GGA-PBE run on ScGa3N4 (P-6m2), at 1.5 GPa finished: relative volume variation = -0.973 %
GGA-PBE run on BInN2 (R3m), at 2 gigapascals finished: relative volume variation = -1.247 %